First-principles data

At the MS-PBEl level, InAl2NAs2 in #8 shows a calculated band gap of 0.0 eV.

According to r2SCAN meta-GGA, a (100)-oriented In2AlPSb2 surface in #119 (8.8 Å film) has a calculated smallest direct gap of 1.081 eV.

According to r²SCAN+D4, a 2D slab of LaH2Cl in #166 (3 layers) has an ionization potential (IP) of 6.5 eV.

According to DFT (PBEsol), Ba3Ta4O12 in #229 has a Hill-averaged Poisson ratio of 0.256.

At the HSE06 hybrid DFT level, a Cl substitutional on S (Cl_{S}) (site 2 of 5) in MgCd4S5 in #8 (1 in 15) (remark: doubtful) shows a total magnetic moment per cell of 0.000 Bohr magnetons and a max. atomic spin moment m_s of 0.000 Bohr magnetons.

According to EAM (force field), Mg3AuAg2 in #123 has an atomic volume of 19 Å³ per atom.

According to HSE06 hybrid DFT, a neutral N vacancy (site 3 of 4) in Sn3Ge2SiN8 in R3m (56-atom cell) (remark: doubtful) has a total magnetic moment per cell of 1 Bohr magnetons.

At the r2SCAN meta-GGA level, a neutral vacancy on the Ge sublattice (V_{Ge}) in Pd7Ge in #225 (32-atom cell) shows an electronic density of states near the Fermi level (within about 0.4 eV) of 1.190 states/eV per atom.

At the HSE06 hybrid DFT level, a neutral interstitial H atom (H_{i}) in ScBiSe in #129 (24-atom cell) shows an electronic density of states near the Fermi level (within about 0.4 eV) of 0.411 states/eV per atom.

According to r2SCAN meta-GGA, a (10-10)-oriented YbCuBi surface in #186 (11.9 Å film) has a γ_surf of 1.0 J/m2.

According to HSE06 hybrid DFT, a (110)-oriented MgWRh2 surface in #123 (4.0 Å film) has an electronic density of states near the Fermi level (within about 0.2 eV) of 0.655 states/eV per atom.

According to DFT (PBEsol), a neutral V vacancy in VMo2CrN4 in P3m1 (32-atom cell) has an electronic density of states near the Fermi level (within about 0.4 eV) of 0.513 states/eV per atom, a spin polarization near the Fermi level of 3.55 %, a total magnetic moment per cell of 0.698 Bohr magnetons and a max. atomic spin moment m_s of 1.338 Bohr magnetons.

At the SCAN+rVV10 level, a neutral Ge vacancy (site 3 of 4) in SnGe6Si in Amm2 (32-atom cell, from the pure elements) (remark: doubtful: it includes the strain energy of another functional's geometry) shows an E_form of 3.0 eV.

At the DFT (PBEsol) level, RbZnI3 in #12 shows a calculated smallest direct gap of 2.949 eV.

At the rVV10 level, a 2D slab of HfTiSnS6 in #8 (1 layer) shows an average electron effective mass of 0.65 m_e.

According to DFT (PBEsol), a (100)-oriented HfGeS surface in #129 (5.4 Å film) has a γ_surf of 1.6 J/m2.

According to HISS, SrSbS2I in P21/m has a calculated smallest direct gap of 3.228 eV and a hole conductivity effective mass (directional harmonic mean) of 0.686 m_e.

According to HSE06 hybrid DFT, EuCuOSe in #129 has a max. atomic spin moment m_s of 5.898 Bohr magnetons.

According to DFT (PBEsol), a Zn substitutional on Ni (Zn_{Ni}) in PdNi2S4 in #141 (1 in 8) has a substitutional energy of 0.7 eV.

According to r2SCAN meta-GGA, a neutral vacancy on the Ni sublattice (V_{Ni}) in CoNi in #164 (36-atom cell) has an electronic density of states near the Fermi level (within about 0.4 eV) of 0.871 states/eV per atom, a spin polarization near the Fermi level of -66.05 % and a max. atomic spin moment m_s of 1.905 Bohr magnetons.

At the r2SCAN meta-GGA level, Sc2Pd4ZnIn in #166 shows an electronic density of states near the Fermi level (within about 0.4 eV) of 0.506 states/eV per atom.

According to r2SCAN meta-GGA, a (110)-oriented BaSrTe2 surface in #123 (17.0 Å film) has a γ_surf of 0.3 J/m2.

According to HSE12s, K4IBrCl2F4 in #38 has a calculated band gap of 3.5 eV.

According to WC, neutral interstitial Ag (Ag_{i}) in Ag5PS4Cl2 in #8 (36-atom cell, from the pure elements) (remark: doubtful: it includes the strain energy of another functional's geometry) has an E_form of 1.3 eV.